{"compound": "HfO2 (polar orthorhombic, No. 29) doped with Ba and Ta on 3.12% and 6.25% of the cation sites respectively", "system": "stress-free, one quasi-random Hf29Ta2BaO64 cell, single domain, axis 1 the long one and 3 along the polarization as counted from fluorite", "method": "DFT-r2SCAN", "remark": "not checked against measurements", "piezoelectric charge constant d33 [pm/V]": -1.8, "piezoelectric charge constant d31 [pm/V]": -5.3, "piezoelectric charge constant d32 [pm/V]": -1.5, "piezoelectric charge constant d15 [pm/V]": -3.2, "piezoelectric charge constant d24 [pm/V]": 8.1, "thin-film piezoelectric coefficient d33,f along c, substrate-clamped [pm/V]": -3.68}
{"compound": "w-Zn0.67Mg0.33O with 4.17% Ga and 2.08% compensating vacancies on the cation sublattice", "system": "stress-free, one quasi-random Zn29Mg16Ga2O48 cell, single domain", "method": "DFT-PBEsol", "remark": "the same calculation in r2SCAN+rVV10 missed its lab check", "piezoelectric charge constant d33 [pm/V]": 16.3, "piezoelectric charge constant d31 [pm/V]": -7.3, "piezoelectric charge constant d15 [pm/V]": -11.3, "thin-film piezoelectric coefficient d33,f along c, substrate-clamped [pm/V]": 8.25}
{"compound": "wurtzite ZnO with Na on 16.7% of the cation sites and In on 16.7% of the cation sites", "system": "stress-free, one quasi-random Zn32Na8In8O48 cell, single domain", "method": "r2SCAN+rVV10", "remark": "this method missed its lab check; the gap is narrow, which makes responses unsure", "piezoelectric charge constant d33 [pm/V]": 35.2, "piezoelectric charge constant d31 [pm/V]": -14.5, "piezoelectric charge constant d15 [pm/V]": -19.0, "thin-film piezoelectric coefficient d33,f along c, substrate-clamped [pm/V]": 14.70}
{"compound": "ZrO2 (polar orthorhombic, No. 29) doped with Sc and Mo on 12.5% and 6.25% of the cation sites respectively", "system": "stress-free, one quasi-random Zr26Sc4Mo2O64 cell, single domain, axis 1 the long one and 3 along the polarization as counted from fluorite", "method": "DFT-r2SCAN", "remark": "not checked against measurements; uncertain, as one strain is very soft", "piezoelectric charge constant d33 [pm/V]": -3.2, "piezoelectric charge constant d31 [pm/V]": -10.2, "piezoelectric charge constant d32 [pm/V]": -3.7, "piezoelectric charge constant d15 [pm/V]": -8.5, "piezoelectric charge constant d24 [pm/V]": 7.3}
{"compound": "ZrO2 (polar orthorhombic, No. 29) doped with Ge and Ce on 6.25% and 6.25% of the cation sites respectively", "system": "stress-free, one quasi-random Zr28Ge2Ce2O64 cell, single domain, axis 1 the long one and 3 along the polarization as counted from fluorite", "method": "DFT-HSE06", "remark": "not checked against measurements; the polar phase is strongly distorted; uncertain, as one strain is very soft", "piezoelectric charge constant d33 [pm/V]": -13.2, "piezoelectric charge constant d31 [pm/V]": 6.4, "piezoelectric charge constant d32 [pm/V]": -17.8, "piezoelectric charge constant d15 [pm/V]": -86.7, "piezoelectric charge constant d24 [pm/V]": 42.9}
{"compound": "wurtzite ZnO co-doped with Na (16.7% of cation sites) and Y (16.7% of cation sites)", "system": "stress-free, one quasi-random Zn32Na8Y8O48 cell, single domain", "method": "DFT-PBEsol", "remark": "the same calculation in r2SCAN+rVV10 missed its lab check; uncertain, as one strain is very soft; functionals disagree widely", "piezoelectric charge constant d33 [pm/V]": 32.0}
{"compound": "polar orthorhombic (Pca21) HfO2 with La on 6.25% of the cation sites and H on 3.12% of the anion sites", "system": "stress-free, one quasi-random Hf30La2O62H2 cell, single domain, axis 1 the long one and 3 along the polarization as counted from fluorite", "method": "DFT-r2SCAN", "remark": "not checked against measurements", "piezoelectric charge constant d33 [pm/V]": -1.9, "piezoelectric charge constant d31 [pm/V]": -4.2, "piezoelectric charge constant d32 [pm/V]": -1.6, "piezoelectric charge constant d15 [pm/V]": -4.0, "piezoelectric charge constant d24 [pm/V]": 5.7, "thin-film piezoelectric coefficient d33,f along c, substrate-clamped [pm/V]": -3.58}
{"compound": "Hf0.5Zr0.5O2 (polar orthorhombic, No. 29) doped with Al and Mo on 12.5% and 6.25% of the cation sites respectively", "system": "stress-free, one quasi-random Hf13Zr13Al4Mo2O64 cell, single domain, axis 1 the long one and 3 along the polarization as counted from fluorite", "method": "r2SCAN+rVV10", "remark": "not checked against measurements; uncertain, as one strain is very soft", "piezoelectric charge constant d33 [pm/V]": -3.4, "piezoelectric charge constant d31 [pm/V]": -12.1, "piezoelectric charge constant d32 [pm/V]": -2.6, "piezoelectric charge constant d15 [pm/V]": -13.4, "piezoelectric charge constant d24 [pm/V]": 8.4}
{"compound": "w-ZnO with 2.08% Ge and 2.08% compensating vacancies on the cation sublattice", "system": "stress-free, one quasi-random Zn46GeO48 cell, single domain", "method": "DFT (LDA)", "remark": "the same calculation in r2SCAN+rVV10 missed its lab check", "piezoelectric charge constant d33 [pm/V]": 12.1, "piezoelectric charge constant d31 [pm/V]": -6.2, "piezoelectric charge constant d15 [pm/V]": -14.3, "thin-film piezoelectric coefficient d33,f along c, substrate-clamped [pm/V]": 5.81}
{"compound": "ZrO2 (polar orthorhombic, No. 29) doped with Mg and Nb on 6.25% and 12.5% of the cation sites respectively", "system": "stress-free, one quasi-random Zr26Nb4Mg2O64 cell, single domain, axis 1 the long one and 3 along the polarization as counted from fluorite", "method": "DFT-HSE06", "remark": "not checked against measurements", "piezoelectric charge constant d33 [pm/V]": -1.9, "piezoelectric charge constant d31 [pm/V]": -10.0, "piezoelectric charge constant d32 [pm/V]": -2.4, "piezoelectric charge constant d15 [pm/V]": -6.9, "piezoelectric charge constant d24 [pm/V]": 8.6, "thin-film piezoelectric coefficient d33,f along c, substrate-clamped [pm/V]": -4.41}
{"compound": "HfO2 (polar orthorhombic, No. 29) doped with Ba and Mo on 3.12% and 3.12% of the cation sites respectively", "system": "stress-free, one quasi-random Hf30BaMoO64 cell, single domain, axis 1 the long one and 3 along the polarization as counted from fluorite", "method": "DFT (LDA)", "remark": "not checked against measurements; uncertain, as one strain is very soft; functionals disagree widely", "piezoelectric charge constant d33 [pm/V]": -3.2}
{"compound": "ZrO2 (polar orthorhombic, No. 29) doped with Y and W on 6.25% and 3.12% of the cation sites respectively", "system": "stress-free, one quasi-random Zr29Y2WO64 cell, single domain, axis 1 the long one and 3 along the polarization as counted from fluorite", "method": "DFT-r2SCAN", "remark": "not checked against measurements", "piezoelectric charge constant d33 [pm/V]": -2.2, "piezoelectric charge constant d31 [pm/V]": -5.7, "piezoelectric charge constant d32 [pm/V]": -3.0, "piezoelectric charge constant d15 [pm/V]": -4.5, "piezoelectric charge constant d24 [pm/V]": 8.6, "thin-film piezoelectric coefficient d33,f along c, substrate-clamped [pm/V]": -4.57}
{"compound": "polar orthorhombic (Pca21) ZrO2 with Ba on 3.12% of the cation sites and W on 3.12% of the cation sites", "system": "stress-free, one quasi-random Zr30BaWO64 cell, single domain, axis 1 the long one and 3 along the polarization as counted from fluorite", "method": "r2SCAN+rVV10", "remark": "not checked against measurements; uncertain, as one strain is very soft", "piezoelectric charge constant d33 [pm/V]": -3.9, "piezoelectric charge constant d31 [pm/V]": -6.7, "piezoelectric charge constant d32 [pm/V]": -1.9, "piezoelectric charge constant d15 [pm/V]": -4.0, "piezoelectric charge constant d24 [pm/V]": 10.3}
{"compound": "ZrO2 (polar orthorhombic, No. 29) doped with Ge and Ti on 6.25% and 6.25% of the cation sites respectively", "system": "stress-free, one quasi-random Zr28Ge2Ti2O64 cell, single domain, axis 1 the long one and 3 along the polarization as counted from fluorite", "method": "DFT (LDA)", "remark": "not checked against measurements; uncertain, as one strain is very soft", "piezoelectric charge constant d33 [pm/V]": -4.3, "piezoelectric charge constant d31 [pm/V]": -5.5, "piezoelectric charge constant d32 [pm/V]": -4.2, "piezoelectric charge constant d15 [pm/V]": -5.3, "piezoelectric charge constant d24 [pm/V]": 14.7}
{"compound": "polar orthorhombic (Pca21) HfO2 with Ho on 12.5% of the cation sites and compensating vacancies on 3.12% of the O sites", "system": "stress-free, one quasi-random Hf28Ho4O62 cell, single domain, axis 1 the long one and 3 along the polarization as counted from fluorite", "method": "r2SCAN+rVV10", "remark": "not checked against measurements", "piezoelectric charge constant d33 [pm/V]": -1.2, "piezoelectric charge constant d31 [pm/V]": 2.3, "piezoelectric charge constant d32 [pm/V]": -3.3, "piezoelectric charge constant d15 [pm/V]": 4.5, "piezoelectric charge constant d24 [pm/V]": 8.3, "thin-film piezoelectric coefficient d33,f along c, substrate-clamped [pm/V]": -1.62}